DFT results

tetragonal CTiV [No. 119] by r2SCAN -> lattice constant a 4.126 Å, lattice constant c 8.613 Å, density 5.020 g/cm³, mean distance to the nearest neighbour 2.022 Å, shortest distance between two atoms 1.989 Å
cubic Nb3Ti [No. 225], substitutional Zr impurity at the Ti site, 1 out of 8 by r2SCAN -> lattice constant a 6.592 Å, mean distance from the doped site to its 8 nearest neighbours 2.895 Å, change in volume per atom 0.925 %